## initially bare NiAl(110), after adsorbing 13.0 H per nm², 0.92 nm² cell
rev-vdW-DF2//r2SCAN+rVV10 results
remark: r2SCAN+rVV10 missed its lab check on level shifts
work function (WF): 4.60 eV
work function change relative to the unmodified surface: -0.28 eV